Computed values

orthorhombic SrCa₃Ir₂Ag₂N₂ [Pmma, No. 51] by WC (remark: doubtful: it includes the strain energy of another functional's geometry) -> energy relative to the Fmmm order -5.337 meV/atom